DFT results

Compound  Space group  Case  Functional  Remark  a_iso(⁹¹Zr) [MHz]
monoclinic ZrO2  P21/c  Ca on Zr's site next to F on O's site, charge 0, spin 1/2, on the O site with 3 Zr at a mean 2.09 Å, about C1 symmetry, nucleus: Zr with 7 O at 2.05 to 2.30 Å, 4.03 Å from the atom with the most spin  DD-PBE0 on HSE06 geometries  this charge is never the stable one; the isotropic part is numerically unsure by about 3 MHz; the isotropic part lacks core polarization  -9.06
HfZrO4  Pc  W replacing Hf, polar orthorhombic phase, Hf and Zr in alternate (001) planes, charge +1, spin 1/2, about C1 symmetry, nucleus: Zr with 7 O at 2.03 to 2.28 Å, 3.49 Å from the atom with the most spin  r2SCAN on HSE06 geometries  hardly checked against measurements for such a metal; the isotropic part is numerically unsure by about 3 MHz; the isotropic part lacks core polarization; in a test radical the isotropic part was over 25% off the all-electron value  -8.06
ZrSiO4  I41/amd  La on Zr's site next to La on Zr's site, charge -1, spin 1/2, about Cs symmetry, nucleus: Zr with 8 O at 2.08 to 2.32 Å, 4.53 Å from the atom with the most spin  PBEsol on HSE06 geometries  the isotropic part is numerically unsure by about 3 MHz; the isotropic part lacks core polarization  -0.53
α-Al2O3  R-3c  C replacing Al paired with Zr replacing Al, charge -1, spin 1/2, about C1 symmetry, nucleus: Zr with 7 O at 1.91 to 2.82 Å and 1 C at 2.24 Å, part of the defect, 2.24 Å from the atom with the most spin  PBEsol on HSE06 geometries  this charge is never the stable one; the isotropic part is numerically unsure by about 3 MHz; the isotropic part lacks core polarization  -10.0
bixbyite In2O3  Ia-3  Zn replacing In paired with Zr replacing In, charge +1, spin 1/2, on the In site with 6 O at a mean 2.19 Å and the In site with 6 O at a mean 2.19 Å, about C1 symmetry, nucleus: Zr with 6 O at 2.06 to 2.19 Å, part of the defect, 6.17 Å from the atom with the most spin  r2SCAN on HSE06 geometries  the isotropic part is numerically unsure by about 3 MHz; the isotropic part lacks core polarization; in a test radical the isotropic part was over 25% off the all-electron value  0.19
α-quartz SiO2  P3221  B on Si's site next to Zr on Si's site, charge 0, spin 1/2, about C1 symmetry, nucleus: Zr with 5 O at 1.91 to 2.84 Å, part of the defect, 2.06 Å from the atom with the most spin  r2SCAN on HSE06 geometries  the isotropic part is numerically unsure by about 3 MHz; the isotropic part lacks core polarization; in a test radical the isotropic part was over 25% off the all-electron value  0.72
m-HfO2  -  La replacing Hf paired with Zr replacing Hf, charge +1, spin 1, about C1 symmetry, nucleus: Zr with 7 O at 2.05 to 2.20 Å, part of the defect, 2.05 Å from the atom with the most spin  HSE06  the isotropic part is numerically unsure by about 3 MHz; the isotropic part lacks core polarization  6.70